Simulation summary

clean Mo(110) compared with amorphous TiO2 with an OH density of 4.1 nm⁻², initial uptake of MoOF4 with no inhibitor, p_precursor = 10 Pa | transition-state theory on r²SCAN+rVV10 (no better than guessing on published processes) (remark: this method missed its lab check on sticking probabilities; first steps on ideal surfaces, not a film's selectivity; one patch of a glass that a learned potential made; this approach missed its lab check on selectivity; uptake on Mo(110) may be too high) | log10 of the uptake rate on Mo(110) over that on TiO2 (250 °C): 0.0 | log10 of the uptake rate on Mo(110) over that on TiO2 (400 °C): 0.1 | log10 of the uptake rate on Mo(110) over that on TiO2 (550 °C): 0.6